Calculated properties

PBEsol on r2SCAN geometries gives Ru monovacancy in a-Ru$_{46}$W$_{28}$N$_{26}$ (mean of the per-site values) (remark: not checked against measurements; a learned potential made the glass; only 2 sites gave a value; sites were chosen for an easy hop of the host's atom) a barrier for a neighbouring Ru atom to hop in of 0.88 eV.